DFT results

CH3C(C)O(a) → CH3CO(a) + C(a) on the iridium (111) surface | RPBE//rev-vdW-DF2 | activation energy from the adsorbed reactant 0.95 eV
breakdown of CHCHCHCO already adsorbed on rhodium (211) into CHCHCH* and CO* | RPBE//rev-vdW-DF2 | activation energy from the adsorbed reactant 0.14 eV
the reaction Ru(C6H6)* → Ru(cyclo[CCHCHCHCHCH])* + H* on Ru(10-11) | RPBE//rev-vdW-DF2 | activation energy from the adsorbed reactant 0.68 eV
splitting of Ta(CH3)Cl2* into TaCl2* and CH3* on the TaSi2(10-12) surface with silicon as the outermost layer | r2SCAN+rVV10//rev-vdW-DF2 (remark: the same calculation in rev-vdW-DF2 missed its lab check; the surface itself rearranges) | activation energy from the adsorbed reactant 0.84 eV